tetragonal (P4mm) KNbO3(001) sandwiched between short-circuited Au(001) electrodes, 16 cation planes thick, ending in NbO2 below and KO above, fcc Au strained to fit the film, abrupt single-domain model, polarized toward the top interface, reached by spontaneous reversal from the opposite polarity, at the interface that the polarization points away from by r2SCAN+rVV10 (remark: not checked against measurements) → distance between the film's outermost cation plane and the first electrode plane 2.95 Å, buckling of the first electrode layer 0.11 Å, area-normalized Bader charge of the adjacent half-electrode -0.05 e/nm², mean Bader charge on the outermost oxygen atoms of the film -1.21 e, Δz_max of the film's O beyond its outermost cations 0.22 Å
(0001)-oriented wurtzite ZnO between short-circuited (110)-oriented MoSi2 electrodes, 8 cation planes thick, tetragonal MoSi2 strained to fit the film, abrupt single-domain model, at the interface that the polarization points away from by r2SCAN+rVV10 (remark: not checked against measurements; the electrode is strained by up to 5.6%) → distance between the film's outermost cation plane and the first electrode plane 2.91 Å, buckling of the first electrode layer 0.90 Å, area-normalized Bader charge of the adjacent half-electrode 4.45 e/nm², mean Bader charge on the outermost oxygen atoms of the film -1.32 e, Δz_max of the film's O beyond its outermost cations 0.76 Å
tetragonal (P4mm) BaTiO3(001) sandwiched between short-circuited Fe(001) electrodes, 16 cation planes thick, ending in TiO2 below and BaO above, bcc Fe strained to fit the film, abrupt single-domain model, polarized away from the top interface, reached by spontaneous reversal from the opposite polarity, at the interface that the polarization points toward by r2SCAN+rVV10 (remark: not checked against measurements) → distance between the film's outermost cation plane and the first electrode plane 1.88 Å, buckling of the first electrode layer 0.00 Å, area-normalized Bader charge of the adjacent half-electrode 2.23 e/nm², mean magnetic moment in the electrode's first plane 2.92 μB, mean Bader charge on the outermost oxygen atoms of the film -1.27 e, Δz_max of the film's O beyond its outermost cations -0.05 Å
HfO2(100) thin-film capacitor (tetragonal P42/nmc phase, Ru(0001) electrodes, short-circuited), 8 cation planes thick, clamped to the polar phase's lattice, pseudocubic indices, fourfold axis in the plane along the polar phase's long axis, hcp Ru strained to fit the film, abrupt single-domain model, at the narrower of its two interfaces by r2SCAN+rVV10 (remark: not checked against measurements; the electrode is strained by up to 6.4%; the film's middle turned polar; the film reconstructed here) → distance between the film's outermost cation plane and the first electrode plane 2.60 Å, buckling of the first electrode layer 0.26 Å, area-normalized Bader charge of the adjacent half-electrode -0.97 e/nm², mean Bader charge on the outermost oxygen atoms of the film -1.22 e, Δz_max of the film's O beyond its outermost cations 0.97 Å
shorted capacitor of wurtzite Al0.67Sc0.33N (0001) on Pt(111) and under W-ended WN(0001), 8 cation planes thick, ordered alloy with zigzag chains of the rarer cation, fcc Pt and NiAs-type WN strained to fit the film, abrupt single-domain model, polarized toward the top interface, at the interface that the polarization points away from by r2SCAN+rVV10 (remark: not checked against measurements) → distance between the film's outermost cation plane and the first electrode plane 2.57 Å, buckling of the first electrode layer 0.40 Å, area-normalized Bader charge of the adjacent half-electrode 0.48 e/nm², mean Bader charge on the outermost nitrogen atoms of the film -1.83 e, Δz_max of the film's N beyond its outermost cations 0.49 Å
MFM capacitor at V = 0 (film: Pca21 Hf0.5Zr0.5O2 (001), both electrodes: W (110)), 8 cation planes thick, ordered alloy, bcc W strained to fit the film, single domain, polarization counted from cubic fluorite, with Ge in place of all the outermost cations at its top interface, polarized toward the top interface, at the interface that the polarization points away from by r2SCAN+rVV10 (remark: not checked against measurements; an interface reacted) → distance between the film's outermost cation plane and the first electrode plane 2.78 Å, buckling of the first electrode layer 0.23 Å, area-normalized Bader charge of the adjacent half-electrode 3.17 e/nm², mean Bader charge on the outermost oxygen atoms of the film -1.26 e, Δz_max of the film's O beyond its outermost cations 1.47 Å
a shorted capacitor of wurtzite ZnO (0001) between Mo(110) electrodes, 8 cation planes thick, bcc Mo strained to fit the film, single domain, at the interface that the polarization points away from by r2SCAN+rVV10 (remark: not checked against measurements; an interface reacted) → distance between the film's outermost cation plane and the first electrode plane 2.45 Å, buckling of the first electrode layer 0.24 Å, area-normalized Bader charge of the adjacent half-electrode 6.23 e/nm², mean Bader charge on the outermost oxygen atoms of the film -1.20 e, Δz_max of the film's O beyond its outermost cations 2.45 Å
a shorted capacitor of polar (Pca21) Hf0.5Zr0.5O2 (001) between Si-ended CoSi2(001) electrodes, 8 cation planes thick, ordered alloy, fluorite-type CoSi2 strained to fit the film, abrupt single-domain model, polarization counted from cubic fluorite, with 1/2 H added for each outermost cation at its top interface, polarized away from the top interface, at the interface that the polarization points toward by r2SCAN+rVV10 (remark: not checked against measurements; the electrode is strained by up to 5.1%) → distance between the film's outermost cation plane and the first electrode plane 2.31 Å, buckling of the first electrode layer 0.07 Å, area-normalized Bader charge of the adjacent half-electrode 1.63 e/nm², mean Bader charge on the outermost oxygen atoms of the film -1.49 e, Δz_max of the film's O beyond its outermost cations 0.61 Å
MFM capacitor at V = 0 (film: Pca21 Hf0.5Zr0.5O2 (111), both electrodes: Ru (0001)), 6 cation planes thick, ordered alloy, hcp Ru strained to fit the film, abrupt single-domain model, polarization counted from cubic fluorite, with Sc in place of all the outermost cations and 1/2 O removed for each outermost cation at its top interface, polarized toward the top interface, at the interface that the polarization points away from by r2SCAN+rVV10 (remark: not checked against measurements) → distance between the film's outermost cation plane and the first electrode plane 2.89 Å, buckling of the first electrode layer 0.15 Å, area-normalized Bader charge of the adjacent half-electrode 1.35 e/nm², mean Bader charge on the outermost oxygen atoms of the film -1.24 e, Δz_max of the film's O beyond its outermost cations 0.98 Å
shorted thin-film capacitor of wurtzite-structured AlN(0001) with Ti-terminated TiN(111) as top and bottom electrodes, 8 cation planes thick, rock-salt TiN strained to fit the film, abrupt single-domain model, with 1 N added for each outermost cation at its top interface, polarized away from the top interface, at the interface that the polarization points away from by r2SCAN+rVV10 (remark: not checked against measurements; an electrode reconstructed) → distance between the film's outermost cation plane and the first electrode plane 2.92 Å, buckling of the first electrode layer 1.12 Å, area-normalized Bader charge of the adjacent half-electrode 20.89 e/nm², mean Bader charge on the outermost nitrogen atoms of the film -1.84 e, Δz_max of the film's N beyond its outermost cations 3.11 Å
short-circuited Pt(111)/wurtzite Al0.67Sc0.33N(0001)/Pt(111) capacitor, 8 cation planes thick, ordered alloy with zigzag chains of the rarer cation, fcc Pt strained to fit the film, single domain, with 1/3 F added for each outermost cation at its top interface, polarized toward the top interface, at the interface that the polarization points away from by r2SCAN+rVV10 (remark: not checked against measurements) → distance between the film's outermost cation plane and the first electrode plane 2.56 Å, buckling of the first electrode layer 0.40 Å, area-normalized Bader charge of the adjacent half-electrode 0.45 e/nm², mean Bader charge on the outermost nitrogen atoms of the film -1.84 e, Δz_max of the film's N beyond its outermost cations 0.49 Å